Simulation summary

Q: What does TASK give for a Zn_Cu[0] center in intermetallic CaCu2Zn3 [P6/mmm] (36 atoms/cell)?
A: The near-Fermi-level density of states (DOS, window half-width ≈ 0.4 eV) is 0.391 states/eV per atom.

Q: What does SevenNet-0 (machine-learned potential) give for RbMgCrF6 [P312]?
A: The mean atomic volume is 17 Å³/atom.

Task: estimate the rVV10 result for the (110) surface of VPd2Ag [P4/mmm] (9.8 Å film).
Answer: electron work function 4.8 eV

Q: What does rVV10 give for a S_In[0] center (site 3 of 4) in In4Ga4SSe7 [Cm] (48 atoms/cell) (remark: doubtful: it relaxed to a cell whose proportions differ from the given one's by over 8%)?
A: The net spin magnetisation per cell is 0.865 μB and the maximum local spin moment is 0.231 μB.

Task: estimate the HSE03 result for the (100) surface of CoCuAl [P21/m] (15.4 Å film).
Answer: theoretical E_g 0.0 eV

Q: What does PBEsol give for the (1 0 0) surface of ordered Ga0.8Al0.2Sb [I-4] (4.8 Å thin film)?
A: The E_vac − E_CBM is 4.3 eV.

Task: estimate the r2SCAN result for a V_Cu[0] center (next to 8 Au and 6 Cu) in intermetallic MgAu5Cu4 [P4/mmm] (40 atoms/cell).
Answer: mean outward NN displacement Δr around the defect -0.036 angstrom and maximum atomic displacement in the host lattice 0.105 angstrom

Q: What does optB88-vdW give for a Br_Se center (site 4 of 5) in Hf2Zr2S3Se5 [P1] (1 in every 10 substituted) (remark: doubtful: it includes the strain energy of another functional's geometry)?
A: The substitution energy is -0.4 eV.